Calculated properties

4H-SiC, Au at the C position (AuC), 4H phase, 1×10²⁰ cm⁻³ defects on C h sites, charge state +3, without free-carrier scattering by PBEsol (partly with r2SCAN force constants) + T-matrix and Boltzmann transport (remark: the same calculation in r2SCAN missed its lab check on dopants that give free carriers; from a small supercell, whose images affect the defect strongly) => mode-averaged phonon scattering rate at 2 THz due solely to defect-induced mass disorder 6.3 ns⁻¹, mode-averaged phonon scattering rate at 3 THz due solely to defect-induced mass disorder 100 ns⁻¹, mode-averaged phonon scattering rate at 4 THz due solely to defect-induced mass disorder 820 ns⁻¹, mode-averaged phonon scattering rate at 6 THz due solely to defect-induced mass disorder 100 ns⁻¹, mode-averaged phonon scattering rate at 8 THz due solely to defect-induced mass disorder 60 ns⁻¹, mode-averaged phonon scattering rate at 12 THz due solely to defect-induced mass disorder 89 ns⁻¹
diamond (C), substitutional Pd dopant (PdC), q = -1, S = 3/2, without phonon–carrier scattering, n_def = 1×10²⁰ cm⁻³ by PBEsol (partly with r2SCAN force constants) + T-matrix and Boltzmann transport (remark: the same calculation in r2SCAN missed its lab check on dopants that give free carriers; leaves out scattering by the defect's spin or reorientation; from a small supercell, whose images affect the defect strongly) => mode-averaged phonon scattering rate at 4 THz due solely to defect-induced mass disorder 4.8 ns⁻¹, mode-averaged phonon scattering rate at 6 THz due solely to defect-induced mass disorder 74 ns⁻¹, mode-averaged phonon scattering rate at 8 THz due solely to defect-induced mass disorder 850 ns⁻¹, mode-averaged phonon scattering rate at 12 THz due solely to defect-induced mass disorder 110 ns⁻¹, mode-averaged phonon scattering rate at 16 THz due solely to defect-induced mass disorder 61 ns⁻¹, mode-averaged phonon scattering rate at 24 THz due solely to defect-induced mass disorder 80 ns⁻¹
zinc-blende GaAs (F-43m), Sn at the As position (SnAs), q = -1, defect density 1×10²⁰ cm⁻³, without phonon-carrier scattering by r2SCAN + T-matrix and Boltzmann transport (remark: this method missed its lab check on dopants that give free carriers) => mode-averaged phonon scattering rate at 0.5 THz due solely to defect-induced mass disorder 0.0044 ns⁻¹, mode-averaged phonon scattering rate at 1 THz due solely to defect-induced mass disorder 0.091 ns⁻¹, mode-averaged phonon scattering rate at 1.5 THz due solely to defect-induced mass disorder 0.81 ns⁻¹, mode-averaged phonon scattering rate at 2 THz due solely to defect-induced mass disorder 6.7 ns⁻¹, mode-averaged phonon scattering rate at 3 THz due solely to defect-induced mass disorder 4.8 ns⁻¹, mode-averaged phonon scattering rate at 4 THz due solely to defect-induced mass disorder 2.5 ns⁻¹
β-Ga2O3, F at the O position (FO), 1 × 10²⁰ defects per cm³ in charge state +1, on the three-coordinate oxygen site next to two octahedrally coordinated gallium atoms, excluding scattering by free carriers by PBEsol (partly with r2SCAN force constants) + T-matrix and Boltzmann transport (remark: the same calculation in r2SCAN missed its lab check on dopants that give free carriers) => mode-averaged phonon scattering rate at 1.5 THz due solely to defect-induced mass disorder 0.00079 ns⁻¹, mode-averaged phonon scattering rate at 2 THz due solely to defect-induced mass disorder 0.0029 ns⁻¹, mode-averaged phonon scattering rate at 3 THz due solely to defect-induced mass disorder 0.0096 ns⁻¹, mode-averaged phonon scattering rate at 4 THz due solely to defect-induced mass disorder 0.089 ns⁻¹, mode-averaged phonon scattering rate at 6 THz due solely to defect-induced mass disorder 0.44 ns⁻¹
Ga1 In1 O4 Zn1 (R3m), P at the O position (PO), 1 × 10²⁰ cm⁻³ defects of charge -1 on oxygen sites surrounded by 3 Ga and 1 Zn, ordered structural model, phonon scattering by carriers ignored by r2SCAN + T-matrix and Boltzmann transport (remark: this method missed its lab check on dopants that give free carriers; the real, disordered material conducts heat much less well) => mode-averaged phonon scattering rate at 0.5 THz due solely to defect-induced mass disorder 0.00026 ns⁻¹, mode-averaged phonon scattering rate at 1 THz due solely to defect-induced mass disorder 0.0041 ns⁻¹, mode-averaged phonon scattering rate at 1.5 THz due solely to defect-induced mass disorder 0.021 ns⁻¹, mode-averaged phonon scattering rate at 2 THz due solely to defect-induced mass disorder 0.059 ns⁻¹, mode-averaged phonon scattering rate at 3 THz due solely to defect-induced mass disorder 0.31 ns⁻¹, mode-averaged phonon scattering rate at 4 THz due solely to defect-induced mass disorder 1.2 ns⁻¹